First-principles data

Task: estimate the r2SCAN+rVV10 result for a Zr atom (bonded to 4 Cl, and to 3 O of the surface) of intact adsorbed ZrCl4 on bare anatase TiO2(101) (coverage 0.86 per nm²).
Answer: shortest bond length Zr-Cl 2.35 Å, longest bond length Zr-Cl 2.59 Å, shortest bond length Zr-O (to the surface) 2.09 Å, longest bond length Zr-O (to the surface) 2.79 Å and height above the adsorbate-free surface's top heavy atom 1.4 Å